Computed values

Q: What does r2SCAN give for Al2Pt8Ni (C2/m, No. 12)?
A: The shear modulus of elasticity is 68.0 GPa, the E is 186 GPa, the Poisson's coefficient ν is 0.37, the crystallographic density Dx is 17.3 g/cm3, the bulk modulus B is 230 GPa and the universal elastic anisotropy index is 0.70.

Q: What does r2SCAN give for Ba3BiHf2O9 (P-3m1)?
A: The shear modulus of elasticity is 88.4 GPa, the E is 221 GPa, the Poisson's coefficient ν is 0.25, the crystallographic density Dx is 8.11 g/cm3, the bulk modulus B is 149 GPa and the universal elastic anisotropy index is 0.14.